[SCAN+rVV10] orthorhombic Ga₃TlO₄Cl₄ in #42 (remark: doubtful: the cell and its end members may not have kept one structure): formation energy referenced to the Pmmn phases of TlOCl and GaOCl = 35.28 meV per atom
[LDA] monoclinic GaTlO₂Cl₂ in #15: formation energy referenced to the Pmmn phases of TlOCl and GaOCl = 15.59 meV per atom, highest Γ-point phonon frequency of the simulation cell = 673.0 cm⁻¹